Relaxed structures from a DFT study of Ru substituting for Al at the coincidence interface of Al-terminated θ-CuAl2(001) with O-terminated α-quartz SiO2(0001)

They can include metastable forms and reference structures, such as a clean host or a free molecule. Learned potentials proposed many of the starting structures, and made any amorphous part.

A slab (Al59Cu30O60RuSi25, net moment 1.7 μB), relaxed in r2SCAN with the first 33 atoms held:
175
Lattice="6.0007 6.0007 0 -12.0015 6.0007 0 0 0 34.44" pbc="T T F"
Si 0.973 8.276 14.96
Si -8.948 5.575 15.169
Si -3.844 6.82 15.224
Si -0.735 3.488 15.343
Si -7.188 10.127 15.366
O -0.461 8.734 15.455
O -10.153 6.341 15.935
O -2.442 6.659 16.078
O 3.544 3.689 16.25
O -8.274 4.513 16.232
O -5.091 6.608 16.162
O 2.003 7.923 16.155
O 0.512 3.317 16.334
O -2.027 3.926 16.295
Al -1.923 8.589 16.326
O -5.868 10.186 16.315
Al -11.251 5.637 17.222
Cu -9.641 8.009 17.177
Al -3.192 2.905 17.411
Al -2.028 5.475 17.397
Cu 2.129 6.307 17.576
Al 0.736 4.32 17.81
Al -5.433 6.169 17.845
Al 3.356 4.197 17.956
Al -7.807 4.883 18.028
Cu -5.854 8.768 18.124
Cu 0.384 1.928 18.578
Cu -5.693 3.621 18.627
Al 4.371 6.695 18.581
Al -0.073 6.829 18.58
Al -7.758 7.617 18.769
Cu -3.624 4.786 19.001
Al -4.044 9.908 18.999
O -8.609 7.8 6.534
O -3.504 9.715 6.5
O -0.243 0.685 6.577
O -3.262 3.972 6.57
O 1.538 5.703 6.672
O -10.893 6.515 7.419
O -6.267 7.83 7.606
O -2.165 4.126 7.745
O 2.666 5.831 7.816
Si -4.076 9.253 7.904
Si -7.909 7.767 7.984
Si -3.745 4.031 8.114
O -5.753 9.101 8.079
Si -0.335 0.578 8.187
Si 1.138 5.423 8.214
O -3.46 7.805 8.329
O -4.451 5.33 8.737
O -4.337 2.748 8.847
O 0.854 3.967 8.793
O -8.239 6.419 8.812
O 5.195 5.304 8.987
O -8.242 8.998 8.992
O -0.685 1.846 9.1
O 0.289 6.518 9.052
O -3.821 10.294 9.146
Si -3.895 6.704 9.4
Si -0.03 3.113 9.837
Si -7.516 10.15 9.837
Si -8.952 5.437 9.857
Si 0.897 7.78 9.876
O -2.594 6.33 10.29
O -1.214 4.037 10.404
O -5.056 7.263 10.377
O -7.793 4.748 10.749
O 3.325 4.894 10.692
O -0.26 8.587 10.651
O -9.931 6.252 10.876
O 1.948 7.18 10.942
O -6.458 9.517 10.894
O 0.881 2.591 11.072
Si -1.937 5.208 11.224
Si -5.686 8.236 11.476
Si -6.907 3.724 11.588
Si 2.694 5.962 11.698
Si -10.465 7.372 11.903
O -3.104 4.443 12.048
O -0.88 5.971 12.179
O -5.738 4.554 12.347
O -6.723 7.332 12.34
O -4.511 8.784 12.452
O 1.609 5.114 12.576
O 3.807 6.691 12.605
O -1.877 9.014 12.702
O -9.252 7.947 12.83
O 0.416 0.739 12.905
Si -4.312 4.619 13.086
Si 0.269 5.689 13.272
Si -3.317 9.238 13.383
Si -7.779 7.762 13.475
Si -1.005 0.797 13.673
O -4.025 6.045 13.836
O -9.486 4.76 13.883
O 0.761 7.035 13.975
O -7.145 9.104 14.12
O -4.252 3.469 14.195
O -0.402 4.704 14.354
O -1.113 2.178 14.513
O -7.861 6.65 14.663
O 4.765 5.631 14.766
O -3.392 8.397 14.839
Cu -1.883 8.464 18.864
Cu -9.756 6.353 19.206
Cu -1.045 4.29 19.49
Cu -4.093 7.403 19.533
Cu 2.051 7.699 19.587
Cu -7.009 10.392 19.692
Al -2.127 6.337 20.61
Al 0.971 5.448 20.757
Al -6.018 8.36 20.835
Al -0.125 2.36 20.891
Al 2.878 3.532 20.933
Al -5.108 5.398 20.874
Al -0.09 8.397 20.876
Al -3.089 3.501 21.042
Al -7.922 6.359 21.053
Al 3.975 6.371 21.114
Al -2.893 9.229 21.109
Al -4.897 11.181 21.154
Cu -10.04 7.385 21.852
Cu -1.016 4.443 21.967
Cu 1.956 7.409 22.044
Cu -6.993 4.355 22.094
Cu -4.054 7.329 22.082
Cu -7.01 10.355 22.122
Al -3.082 5.347 23.218
Al -0.075 6.423 23.198
Al -8.007 8.295 23.205
Al -0.069 0.476 23.287
Al -1.933 2.345 23.293
Al 0.946 3.327 23.287
Al -4.977 3.417 23.302
Al -9.057 5.267 23.298
Al 2.853 5.264 23.322
Al -6.07 6.386 23.313
Al -5.008 9.383 23.325
Al -1.973 8.292 23.385
Cu -1.086 4.458 24.378
Cu -9.96 7.29 24.383
Cu 1.941 7.331 24.445
Cu -7.013 4.335 24.531
Cu -4.067 7.364 24.5
Cu -7.085 10.309 24.495
Ru -0.221 2.177 25.384
Al -3.001 3.327 25.61
Al 2.832 3.346 25.577
Al 0.965 5.265 25.559
Al -7.976 6.386 25.642
Al -2.007 6.427 25.615
Al 4.043 6.444 25.632
Al -5.095 11.396 25.634
Al -4.962 5.266 25.679
Al -6.115 8.313 25.678
Al -0.057 8.284 25.666
Al -3.135 9.432 25.693
Cu -1.085 4.398 26.819
Cu -10.004 7.308 26.856
Cu 1.988 7.335 26.928
Cu -7.056 4.332 26.99
Cu -4.061 7.346 26.964
Cu -7.087 10.39 26.952
Al 0.854 3.266 27.648
Al -0.085 0.517 27.844
Al -1.893 2.326 27.83
Al 2.73 5.155 27.793
Al -4.928 3.42 27.905
Al -3.097 5.246 27.884
Al -9.178 5.261 27.892
Al -0.002 6.293 27.925
Al -6.22 6.502 27.868
Al -1.863 8.148 27.852
Al -8.063 8.36 27.908
Al -5.023 9.44 27.923

A slab (Al59Cu30O60RuSi25, net moment 1.7 μB), relaxed in r2SCAN with the first 33 atoms held:
175
Lattice="6.0007 6.0007 0 -12.0015 6.0007 0 0 0 34.44" pbc="T T F"
Si 0.973 8.276 14.96
Si -8.948 5.575 15.169
Si -3.844 6.82 15.224
Si -0.735 3.488 15.343
Si -7.188 10.127 15.366
O -0.461 8.734 15.455
O -10.153 6.341 15.935
O -2.442 6.659 16.078
O 3.544 3.689 16.25
O -8.274 4.513 16.232
O -5.091 6.608 16.162
O 2.003 7.923 16.155
O 0.512 3.317 16.334
O -2.027 3.926 16.295
Al -1.923 8.589 16.326
O -5.868 10.186 16.315
Al -11.251 5.637 17.222
Cu -9.641 8.009 17.177
Al -3.192 2.905 17.411
Al -2.028 5.475 17.397
Cu 2.129 6.307 17.576
Al 0.736 4.32 17.81
Al -5.433 6.169 17.845
Al 3.356 4.197 17.956
Al -7.807 4.883 18.028
Cu -5.854 8.768 18.124
Cu 0.384 1.928 18.578
Cu -5.693 3.621 18.627
Al 4.371 6.695 18.581
Al -0.073 6.829 18.58
Al -7.758 7.617 18.769
Cu -3.624 4.786 19.001
Al -4.044 9.908 18.999
O -8.612 7.803 6.538
O -3.501 9.711 6.498
O -0.251 0.674 6.574
O -3.267 3.972 6.569
O 1.55 5.707 6.674
O -10.896 6.506 7.41
O -6.267 7.833 7.604
O -2.166 4.128 7.74
O 2.673 5.835 7.824
Si -4.073 9.252 7.904
Si -7.908 7.769 7.986
Si -3.745 4.031 8.113
O -5.751 9.102 8.079
Si -0.334 0.576 8.185
Si 1.144 5.426 8.215
O -3.458 7.804 8.33
O -4.45 5.33 8.738
O -4.334 2.748 8.849
O 0.858 3.968 8.789
O -8.237 6.422 8.813
O 5.202 5.306 8.996
O -8.239 9 8.993
O -0.68 1.849 9.093
O 0.291 6.519 9.052
O -3.817 10.294 9.144
Si -3.895 6.704 9.4
Si -0.027 3.114 9.834
Si -7.514 10.151 9.84
Si -8.951 5.438 9.856
Si 0.898 7.781 9.877
O -2.595 6.33 10.293
O -1.212 4.038 10.399
O -5.057 7.263 10.376
O -0.262 8.588 10.648
O 3.323 4.895 10.692
O -7.794 4.75 10.751
O -9.932 6.253 10.874
O 1.946 7.18 10.947
O -6.46 9.516 10.899
O 0.882 2.593 11.07
Si -1.935 5.207 11.223
Si -5.685 8.235 11.477
Si -6.905 3.725 11.587
Si 2.694 5.962 11.699
Si -10.464 7.373 11.902
O -3.098 4.441 12.051
O -0.876 5.969 12.176
O -5.733 4.553 12.343
O -6.719 7.329 12.343
O -4.507 8.783 12.45
O 1.612 5.114 12.58
O 3.81 6.692 12.604
O -1.873 9.015 12.704
O -9.249 7.947 12.826
O 0.418 0.741 12.905
Si -4.309 4.619 13.085
Si 0.27 5.688 13.273
Si -3.314 9.238 13.383
Si -7.778 7.762 13.475
Si -1.003 0.797 13.672
O -4.024 6.045 13.836
O -9.485 4.76 13.882
O 0.761 7.035 13.976
O -7.144 9.104 14.12
O -4.252 3.469 14.195
O -0.403 4.704 14.354
O -1.113 2.177 14.513
O -7.861 6.651 14.664
O 4.767 5.63 14.764
O -3.391 8.397 14.839
Cu -1.884 8.473 18.871
Cu -9.755 6.346 19.191
Cu -1.045 4.256 19.489
Cu -4.087 7.404 19.522
Cu 2.028 7.691 19.593
Cu -7.037 10.354 19.692
Al -2.127 6.303 20.64
Al -5.146 5.405 20.849
Al 0.912 5.442 20.774
Al -6.035 8.332 20.824
Al -0.237 2.253 20.876
Al 2.852 3.514 20.917
Al -0.135 8.367 20.899
Al -3.139 3.514 21.05
Al 3.838 6.284 21.061
Al -7.964 6.356 21.06
Al -2.901 9.198 21.128
Al -4.902 11.157 21.142
Cu -10.095 7.377 21.865
Cu -1.037 4.361 21.967
Cu -7.005 4.342 22.101
Cu -4.085 7.308 22.062
Cu 1.867 7.397 22.058
Cu -7.029 10.327 22.105
Al -2.014 2.306 23.236
Al 1.016 3.365 23.154
Al -8.048 8.312 23.218
Al -0.098 0.408 23.254
Al -4.963 3.473 23.315
Al -9.065 5.271 23.315
Al 2.846 5.294 23.336
Al -2.99 5.395 23.31
Al -6.104 6.409 23.287
Al -0.139 6.364 23.256
Al -5.009 9.383 23.298
Al -1.994 8.248 23.417
Cu -0.962 4.256 24.376
Cu -10.038 7.328 24.404
Cu -7.001 4.39 24.529
Cu -4.135 7.407 24.473
Cu 1.981 7.394 24.452
Cu -7.067 10.362 24.487
Ru -1.827 6.529 25.407
Al -0.058 2.26 25.576
Al 2.864 3.415 25.613
Al -3.043 3.469 25.562
Al -4.932 5.336 25.63
Al 0.925 5.397 25.613
Al -8.004 6.42 25.64
Al 3.985 6.413 25.642
Al -4.972 11.294 25.639
Al -6.139 8.341 25.674
Al -0.109 8.275 25.674
Al -3.016 9.342 25.695
Cu -0.976 4.285 26.817
Cu -10.044 7.36 26.898
Cu -4.102 7.4 26.911
Cu 1.947 7.376 26.934
Cu -7.039 10.384 26.939
Cu -7.011 4.329 26.996
Al -2.915 5.429 27.656
Al -0.158 0.501 27.841
Al -4.791 3.57 27.803
Al -2.018 2.352 27.868
Al 1.04 3.439 27.862
Al -9.087 5.311 27.913
Al 2.861 5.286 27.884
Al -0.159 6.346 27.86
Al -6.156 6.448 27.865
Al -1.97 8.153 27.855
Al -7.998 8.314 27.888
Al -4.924 9.488 27.889

A slab (Al59Cu30O60RuSi25, net moment 1.7 μB), relaxed in r2SCAN with the first 33 atoms held:
175
Lattice="6.0007 6.0007 0 -12.0015 6.0007 0 0 0 34.44" pbc="T T F"
Si 0.973 8.276 14.96
Si -8.948 5.575 15.169
Si -3.844 6.82 15.224
Si -0.735 3.488 15.343
Si -7.188 10.127 15.366
O -0.461 8.734 15.455
O -10.153 6.341 15.935
O -2.442 6.659 16.078
O 3.544 3.689 16.25
O -8.274 4.513 16.232
O -5.091 6.608 16.162
O 2.003 7.923 16.155
O 0.512 3.317 16.334
O -2.027 3.926 16.295
Al -1.923 8.589 16.326
O -5.868 10.186 16.315
Al -11.251 5.637 17.222
Cu -9.641 8.009 17.177
Al -3.192 2.905 17.411
Al -2.028 5.475 17.397
Cu 2.129 6.307 17.576
Al 0.736 4.32 17.81
Al -5.433 6.169 17.845
Al 3.356 4.197 17.956
Al -7.807 4.883 18.028
Cu -5.854 8.768 18.124
Cu 0.384 1.928 18.578
Cu -5.693 3.621 18.627
Al 4.371 6.695 18.581
Al -0.073 6.829 18.58
Al -7.758 7.617 18.769
Cu -3.624 4.786 19.001
Al -4.044 9.908 18.999
O -8.608 7.805 6.536
O -3.501 9.716 6.5
O -0.248 0.693 6.578
O -3.264 3.978 6.569
O 1.543 5.706 6.676
O -10.896 6.526 7.419
O -6.267 7.83 7.607
O -2.167 4.127 7.746
O 2.668 5.834 7.823
Si -4.075 9.255 7.903
Si -7.909 7.769 7.986
Si -3.748 4.033 8.112
O -5.753 9.103 8.076
Si -0.338 0.583 8.188
Si 1.139 5.423 8.217
O -3.461 7.806 8.328
O -4.453 5.331 8.739
O -4.344 2.749 8.84
O 0.853 3.966 8.79
O -8.239 6.422 8.813
O 5.2 5.306 8.988
O -8.239 9 8.994
O -0.691 1.849 9.104
O 0.289 6.516 9.056
O -3.822 10.296 9.144
Si -3.897 6.706 9.4
Si -0.031 3.115 9.838
Si -7.514 10.154 9.838
Si -8.954 5.438 9.856
Si 0.896 7.782 9.875
O -2.597 6.333 10.292
O -1.212 4.043 10.405
O -5.058 7.266 10.376
O -7.795 4.748 10.748
O 3.325 4.899 10.69
O -0.261 8.588 10.651
O -9.932 6.254 10.876
O 1.951 7.187 10.941
O -6.459 9.521 10.897
O 0.88 2.593 11.072
Si -1.939 5.211 11.225
Si -5.688 8.238 11.476
Si -6.908 3.725 11.588
Si 2.693 5.966 11.696
Si -10.466 7.373 11.903
O -3.106 4.444 12.046
O -0.885 5.975 12.182
O -5.74 4.555 12.347
O -6.725 7.333 12.339
O -4.512 8.784 12.453
O 1.605 5.118 12.57
O 3.805 6.693 12.607
O -1.878 9.014 12.703
O -9.253 7.948 12.831
O 0.415 0.739 12.904
Si -4.313 4.62 13.085
Si 0.267 5.69 13.271
Si -3.318 9.239 13.384
Si -7.781 7.763 13.475
Si -1.005 0.797 13.673
O -4.026 6.045 13.836
O -9.487 4.76 13.883
O 0.762 7.034 13.977
O -7.145 9.104 14.12
O -4.252 3.468 14.194
O -0.4 4.702 14.353
O -1.113 2.177 14.515
O -7.862 6.651 14.662
O 4.766 5.63 14.766
O -3.393 8.397 14.839
Cu -1.884 8.476 18.861
Cu -9.757 6.353 19.191
Cu -1.042 4.263 19.527
Cu -4.069 7.39 19.512
Cu 2.047 7.69 19.6
Cu -7.037 10.35 19.699
Al -2.114 6.3 20.64
Al -5.139 5.421 20.82
Al 0.908 5.45 20.795
Al -6.003 8.32 20.825
Al -0.199 2.296 20.91
Al 2.832 3.515 20.92
Al -0.099 8.365 20.873
Al -7.948 6.364 21.047
Al -3.111 3.504 21.058
Al 3.881 6.306 21.083
Al -2.899 9.202 21.102
Al -4.91 11.154 21.129
Cu -10.085 7.366 21.876
Cu -6.987 4.344 22.039
Cu -1.029 4.389 22.071
Cu -4.034 7.287 22.083
Cu 1.898 7.374 22.096
Cu -7.023 10.302 22.106
Al 1.008 3.379 23.218
Al -6.097 6.403 23.249
Al -8.057 8.287 23.213
Al -0.09 0.387 23.257
Al -1.986 2.286 23.251
Al -4.994 3.391 23.294
Al -9.078 5.274 23.272
Al -3.036 5.314 23.285
Al 2.833 5.261 23.345
Al -0.072 6.367 23.334
Al -1.941 8.23 23.33
Al -4.976 9.344 23.316
Cu -10.054 7.34 24.403
Cu -7.012 4.371 24.483
Cu -0.985 4.367 24.546
Cu -4.082 7.306 24.538
Cu -7.068 10.301 24.467
Cu 1.918 7.312 24.557
Al -4.891 5.148 25.423
Al -0.051 2.237 25.549
Al -2.952 3.263 25.537
Al -8.031 6.364 25.535
Al -3.071 9.419 25.476
Al 4.031 6.331 25.576
Al -6.148 8.224 25.567
Al -5.003 11.293 25.588
Al 2.89 3.355 25.651
Al -2.105 6.353 25.738
Al -0.173 8.35 25.687
Al 0.901 5.407 25.941
Cu -9.979 7.245 26.928
Cu -6.956 10.232 26.921
Cu -1.156 4.154 27.078
Cu -6.612 4.509 27.103
Cu 2.108 7.467 27.091
Cu -4.335 6.745 27.209
Ru -2.147 8.295 27.445
Al -3.933 4.129 27.831
Al -8.921 4.987 27.832
Al -4.749 9.109 27.803
Al -1.475 1.755 27.866
Al 1.004 3.36 27.894
Al 2.945 5.296 27.903
Al -6.718 6.866 27.906
Al -11.586 5.838 28.208
Al -8.449 8.731 28.302
Al -2.051 6.068 28.403
Al 0.092 8.189 28.354

A slab (Al60Cu30O60Si25, net moment 1.7 μB), relaxed in r2SCAN with the first 33 atoms held:
175
Lattice="6.0007 6.0007 0 -12.0015 6.0007 0 0 0 34.44" pbc="T T F"
Si 0.973 8.276 14.96
Si -8.948 5.575 15.169
Si -3.844 6.82 15.224
Si -0.735 3.488 15.343
Si -7.188 10.127 15.366
O -0.461 8.734 15.455
O -10.153 6.341 15.935
O -2.442 6.659 16.078
O 3.544 3.689 16.25
O -8.274 4.513 16.232
O -5.091 6.608 16.162
O 2.003 7.923 16.155
O 0.512 3.317 16.334
O -2.027 3.926 16.295
Al -1.923 8.589 16.326
O -5.868 10.186 16.315
Al -11.251 5.637 17.222
Cu -9.641 8.009 17.177
Al -3.192 2.905 17.411
Al -2.028 5.475 17.397
Cu 2.129 6.307 17.576
Al 0.736 4.32 17.81
Al -5.433 6.169 17.845
Al 3.356 4.197 17.956
Al -7.807 4.883 18.028
Cu -5.854 8.768 18.124
Cu 0.384 1.928 18.578
Cu -5.693 3.621 18.627
Al 4.371 6.695 18.581
Al -0.073 6.829 18.58
Al -7.758 7.617 18.769
Cu -3.624 4.786 19.001
Al -4.044 9.908 18.999
O -8.622 7.799 6.541
O -3.509 9.713 6.496
O -0.241 0.686 6.576
O -3.262 3.975 6.569
O 1.539 5.704 6.673
O -10.891 6.513 7.418
O -6.271 7.837 7.599
O -2.165 4.127 7.745
O 2.667 5.835 7.817
Si -4.078 9.255 7.903
Si -7.91 7.77 7.986
Si -3.746 4.033 8.112
O -5.754 9.104 8.081
Si -0.333 0.58 8.187
Si 1.14 5.426 8.215
O -3.461 7.808 8.329
O -4.451 5.333 8.735
O -4.341 2.751 8.843
O 0.857 3.969 8.793
O -8.233 6.423 8.817
O 5.197 5.308 8.989
O -8.241 9.002 8.992
O -0.682 1.849 9.098
O 0.289 6.519 9.054
O -3.82 10.299 9.142
Si -3.896 6.706 9.399
Si -0.029 3.116 9.837
Si -7.514 10.154 9.838
Si -8.953 5.439 9.857
Si 0.897 7.783 9.875
O -2.596 6.332 10.29
O -1.213 4.04 10.402
O -5.058 7.265 10.375
O 3.326 4.898 10.692
O -0.261 8.589 10.651
O -7.798 4.747 10.752
O -9.934 6.255 10.874
O 1.95 7.185 10.941
O -6.458 9.52 10.895
O 0.879 2.594 11.074
Si -1.938 5.21 11.223
Si -5.687 8.237 11.475
Si -6.908 3.724 11.589
Si 2.694 5.966 11.696
Si -10.466 7.374 11.903
O -3.105 4.444 12.046
O -0.883 5.973 12.18
O -5.739 4.554 12.347
O -6.724 7.333 12.339
O -4.511 8.784 12.451
O 1.607 5.117 12.572
O 3.806 6.694 12.606
O -1.877 9.013 12.704
O -9.252 7.947 12.83
O 0.415 0.74 12.905
Si -4.313 4.619 13.085
Si 0.267 5.689 13.271
Si -3.317 9.238 13.384
Si -7.78 7.762 13.474
Si -1.005 0.797 13.673
O -4.026 6.044 13.836
O -9.486 4.76 13.883
O 0.761 7.034 13.977
O -7.144 9.104 14.12
O -4.252 3.467 14.193
O -0.401 4.701 14.352
O -1.113 2.176 14.515
O -7.861 6.65 14.662
O 4.765 5.63 14.765
O -3.393 8.397 14.838
Cu -1.886 8.473 18.867
Cu -9.753 6.347 19.188
Cu -1.036 4.272 19.516
Cu -4.091 7.4 19.543
Cu 2.036 7.694 19.586
Cu -7.028 10.353 19.697
Al -2.118 6.318 20.629
Al 0.943 5.438 20.757
Al -0.192 2.289 20.899
Al 2.865 3.502 20.922
Al -5.124 5.414 20.864
Al -6.024 8.335 20.851
Al -0.11 8.399 20.877
Al -3.111 3.509 21.032
Al 3.898 6.302 21.071
Al -7.96 6.367 21.063
Al -2.884 9.224 21.111
Al -4.902 11.162 21.143
Cu -10.082 7.374 21.897
Cu -1.022 4.394 22.006
Cu 1.914 7.402 22.038
Cu -6.998 4.37 22.103
Cu -4.047 7.324 22.097
Cu -7.02 10.32 22.119
Al 1.007 3.384 23.193
Al -3.051 5.337 23.243
Al -0.077 6.396 23.222
Al -8.037 8.297 23.235
Al -0.098 0.414 23.264
Al -2.005 2.325 23.259
Al -4.991 3.437 23.293
Al -9.077 5.296 23.315
Al 2.878 5.28 23.32
Al -6.08 6.405 23.319
Al -4.99 9.367 23.326
Al -1.966 8.286 23.393
Cu -1.023 4.356 24.423
Cu -10.059 7.348 24.429
Cu 1.962 7.358 24.447
Cu -7.032 4.361 24.536
Cu -4.043 7.343 24.517
Cu -7.045 10.334 24.499
Al -0.09 2.299 25.601
Al -3.082 3.413 25.617
Al 2.894 3.379 25.638
Al 1.012 5.303 25.613
Al -1.973 6.384 25.64
Al 4.005 6.4 25.638
Al -4.988 5.299 25.698
Al -8.012 6.42 25.657
Al -6.103 8.302 25.692
Al -0.072 8.294 25.667
Al -3.098 9.407 25.709
Al -5 11.307 25.651
Cu -1.033 4.336 26.881
Cu -10.067 7.353 26.919
Cu 1.971 7.351 26.909
Cu -7.056 10.357 26.942
Cu -7.04 4.344 26.991
Cu -4.048 7.349 26.98
Al -0.132 0.429 27.884
Al -1.965 2.287 27.869
Al -4.919 3.431 27.895
Al 1.021 3.433 27.87
Al -9.135 5.29 27.909
Al -3.083 5.255 27.892
Al 2.857 5.271 27.875
Al -0.049 6.346 27.917
Al -6.185 6.478 27.895
Al -1.896 8.191 27.879
Al -8.03 8.313 27.92
Al -4.967 9.457 27.912

A slab (Al59Cu30O60RuSi25, net moment 1.7 μB), relaxed in r2SCAN with the first 33 atoms held:
175
Lattice="6.0007 6.0007 0 -12.0015 6.0007 0 0 0 34.44" pbc="T T F"
Si 0.973 8.276 14.96
Si -8.948 5.575 15.169
Si -3.844 6.82 15.224
Si -0.735 3.488 15.343
Si -7.188 10.127 15.366
O -0.461 8.734 15.455
O -10.153 6.341 15.935
O -2.442 6.659 16.078
O 3.544 3.689 16.25
O -8.274 4.513 16.232
O -5.091 6.608 16.162
O 2.003 7.923 16.155
O 0.512 3.317 16.334
O -2.027 3.926 16.295
Al -1.923 8.589 16.326
O -5.868 10.186 16.315
Al -11.251 5.637 17.222
Cu -9.641 8.009 17.177
Al -3.192 2.905 17.411
Al -2.028 5.475 17.397
Cu 2.129 6.307 17.576
Al 0.736 4.32 17.81
Al -5.433 6.169 17.845
Al 3.356 4.197 17.956
Al -7.807 4.883 18.028
Cu -5.854 8.768 18.124
Cu 0.384 1.928 18.578
Cu -5.693 3.621 18.627
Al 4.371 6.695 18.581
Al -0.073 6.829 18.58
Al -7.758 7.617 18.769
Cu -3.624 4.786 19.001
Al -4.044 9.908 18.999
O -8.61 7.801 6.536
O -3.503 9.714 6.499
O -0.25 0.678 6.576
O -3.266 3.972 6.569
O 1.551 5.706 6.677
O -10.896 6.515 7.414
O -6.267 7.831 7.605
O -2.166 4.127 7.741
O 2.673 5.834 7.826
Si -4.075 9.254 7.904
Si -7.908 7.769 7.985
Si -3.746 4.031 8.113
O -5.752 9.102 8.079
Si -0.336 0.578 8.187
Si 1.144 5.424 8.217
O -3.459 7.805 8.329
O -4.451 5.33 8.737
O -4.337 2.749 8.847
O 0.857 3.967 8.791
O -8.237 6.422 8.814
O 5.204 5.306 8.995
O -8.239 9.001 8.992
O -0.685 1.849 9.096
O 0.291 6.518 9.053
O -3.819 10.295 9.144
Si -3.895 6.704 9.399
Si -0.029 3.114 9.835
Si -7.514 10.152 9.839
Si -8.952 5.438 9.857
Si 0.898 7.781 9.877
O -2.596 6.331 10.292
O -1.213 4.039 10.401
O -5.057 7.263 10.376
O -0.261 8.588 10.649
O 3.324 4.896 10.691
O -7.794 4.749 10.751
O -9.932 6.252 10.875
O 1.948 7.182 10.945
O -6.46 9.516 10.898
O 0.88 2.591 11.071
Si -1.937 5.208 11.223
Si -5.686 8.235 11.477
Si -6.906 3.725 11.588
Si 2.694 5.963 11.698
Si -10.465 7.373 11.902
O -3.101 4.442 12.049
O -0.879 5.971 12.178
O -5.735 4.554 12.345
O -6.721 7.33 12.342
O -4.509 8.783 12.451
O 1.61 5.115 12.577
O 3.809 6.692 12.605
O -1.875 9.014 12.704
O -9.25 7.947 12.827
O 0.418 0.74 12.906
Si -4.31 4.619 13.085
Si 0.269 5.689 13.272
Si -3.315 9.238 13.383
Si -7.779 7.762 13.475
Si -1.004 0.797 13.673
O -4.024 6.045 13.836
O -9.485 4.76 13.883
O 0.761 7.035 13.976
O -7.144 9.104 14.12
O -4.252 3.469 14.194
O -0.403 4.704 14.354
O -1.114 2.177 14.514
O -7.862 6.651 14.663
O 4.766 5.631 14.766
O -3.391 8.397 14.839
Cu -1.88 8.472 18.868
Cu -9.749 6.344 19.193
Cu -1.04 4.267 19.496
Cu -4.09 7.404 19.529
Cu 2.04 7.703 19.572
Cu -7.034 10.355 19.697
Al -2.132 6.314 20.611
Al 0.935 5.458 20.778
Al -6.024 8.331 20.848
Al -0.188 2.308 20.916
Al 2.842 3.531 20.932
Al -5.133 5.427 20.859
Al -0.099 8.406 20.876
Al -3.108 3.511 21.018
Al 3.899 6.322 21.086
Al -7.949 6.366 21.067
Al -2.872 9.211 21.117
Al -4.897 11.161 21.145
Cu -10.078 7.39 21.883
Cu -1.037 4.422 21.98
Cu 1.911 7.429 22.02
Cu -6.994 4.367 22.116
Cu -4.039 7.323 22.1
Cu -7.029 10.324 22.107
Al -1.985 2.326 23.246
Al 0.994 3.437 23.227
Al -3.048 5.341 23.242
Al -8.014 8.288 23.216
Al -0.092 0.414 23.252
Al -4.979 3.449 23.294
Al -9.061 5.266 23.312
Al 2.834 5.315 23.336
Al 0.018 6.329 23.349
Al -6.055 6.39 23.343
Al -4.971 9.356 23.317
Al -1.915 8.247 23.397
Cu -1.069 4.316 24.402
Cu -10.037 7.312 24.38
Cu 2.025 7.442 24.432
Cu -4.007 7.338 24.531
Cu -7.006 10.318 24.459
Cu -7.013 4.339 24.557
Ru 1.187 5.181 25.489
Al -0.014 2.353 25.553
Al -3.081 3.441 25.623
Al 2.868 3.403 25.567
Al -1.893 6.341 25.6
Al 3.966 6.343 25.601
Al -8.001 6.421 25.628
Al -0.005 8.253 25.646
Al -4.984 11.298 25.606
Al -5 5.334 25.747
Al -6.092 8.3 25.663
Al -3.071 9.393 25.744
Cu -1.051 4.259 26.859
Cu -10.053 7.346 26.856
Cu 2.07 7.41 26.901
Cu -7.047 10.349 26.887
Cu -7.029 4.343 27.028
Cu -4.039 7.362 27.009
Al 0.107 6.212 27.677
Al -1.776 2.133 27.824
Al 1.026 3.447 27.812
Al 2.837 5.27 27.801
Al -1.77 8.072 27.825
Al -4.886 3.452 27.894
Al -9.134 5.317 27.897
Al -3.033 5.278 27.893
Al -6.297 6.597 27.882
Al -4.98 9.471 27.902
Al 0.053 0.251 27.992
Al -8.173 8.455 27.967
